First-principles data

[HSE06 on r²SCAN+rVV10 geometries] tetragonal-phase HfO₂ with space group P42/nmc, in-plane cell vectors of the polar phase's (111) plane scaled by -1% biaxial strain, own orientation of lowest energy (remark: not checked against measurements): HOMO offset relative to the polar Pca2_1 film, with levels aligned at the anions = -0.11 eV, CBM position referenced to the CBM of the polar Pca21 film, using anion alignment = 0.05 eV
[ωB97M-V//ωB97X-D3(BJ)] reaction ZrCl₃(NSi₂H₆)(g) + e⁻ → ZrCl₂(NSi₂H₆)⁺(g, rearranged) + Cl⁻(g) + e⁻ (remark: not checked against measurements): thermodynamic threshold (T = 0 K) = 7.82 eV
[ωB97M-V/SMD//B3LYP-D4] Si-O scission by HO₂⁻(aq) (no O-O scission in the anion, SiO₂ modeled as the cluster Si(OSiH₃)(OH)₂-OSiH₃), associative pathway, 3 additional explicit waters, etchant concentration 1 mol/L (remark: this method missed its lab check): effective activation Gibbs energy at 25 °C (maximum rise above the lowest preceding minimum, reactants included) = 66.0 kJ/mol, log₁₀(k_TST/s⁻¹) per bond (25 °C, [etchant] = 1 M) = 1.2, log10 of the bimolecular Eyring rate constant per bond (L mol⁻¹ s⁻¹, 25 °C, dilute limit) = 4.2
[LAK on r²SCAN geometries] crystalline germanium (Fd-3m) doped to 1.4×10²¹ cm⁻³ with substitutional lead (3.12 atomic percent), periodic charge-neutral doping, pristine r2SCAN lattice constants, SOC not included, using the L-valley conduction band edge (remark: the same calculation in HSE06 missed its lab check): calculated doping-induced band gap change between the host-like band edges = -0.093 eV